Calculated properties

crystal  space group  case  theory  remark  result
Ti2Te3  C2/m, #12  -  r²SCAN+rVV10  -  ρ_calc 6.32 g/cm^3; energy above the lowest-energy combination of other phases 22 meV/atom; cohesive energy E_c 4.32 eV/atom; density of states at the Fermi level 0.48 per eV per atom
Cs4AgI3(110) surface  Im-3m, #229  -  r²SCAN  -  surface energy 0.14 J/m²
Zn3InAlN4  Pc  -  r²SCAN  -  formation energy -0.36 eV/atom
SnGeN2  I-42d, #122  -  HSE  -  calculated band gap E_g 0.36 eV
Ti2MnIn  Fm-3m, #225  -  r²SCAN  -  mean atomic volume 17.4 Å^3/atom
YRhWO6  P21/c, #14  -  r²SCAN  -  formation energy -2.38 eV/atom
Zr2CO2  P-3m1, #164  -  r²SCAN+rVV10  -  formation energy -2.62 eV/atom
BaFe2S4  Fddd, #70  -  r²SCAN  -  magnetic moment per atom 0.00 Bohr magnetons per atom
Na3MoN3  Cmc21  (011) surface  r²SCAN  may be polar  surface energy 1.10 J/m²
Cu3IrO5  P2/m, #10  -  r²SCAN  -  ρ_calc 7.87 g/cm^3; energy above the lowest-energy combination of other phases 50 meV/atom; cohesive energy E_c 4.45 eV/atom; density of states at the Fermi level 0.18 per eV per atom
RaAg2Au4  C2/c  -  r²SCAN  -  formation energy -0.35 eV/atom
MgZrAs2Se6  P21/c  -  r²SCAN+rVV10  -  calculated lowest direct bandgap 1.46 eV
InTaS4  P1, #1  -  r²SCAN+rVV10  -  calculated band gap E_g 0.00 eV
Li6TiSi  P4/nmm, #129  -  r²SCAN  -  formation energy -0.14 eV/atom
Mo2O2BrCl5  P21, #4  -  r²SCAN+U+rVV10  -  modulus of rigidity 12 GPa; tensile modulus 29 GPa
LaNiB  Pbam, #55  -  r²SCAN  -  mean atomic volume 16.7 Å^3/atom